Formula & Space group & System & Method & Remark & Result \\
\hline
KAlS2 & C2 & neutral K interstitial, 32-atom cell & B1WC & doubtful & cell spin magnetic moment 1 μ_B \\
monoclinic Ga$_2$AlAs$_2$Sb & No. 6 & neutral vacancy on the As sublattice (V$_\text{As}$) (site 4 of 4), 24 atoms/cell & mBJ & doubtful & cell spin magnetic moment 0.363 μ_B; largest local magnetic moment (spin contribution) 0.026 μ_B \\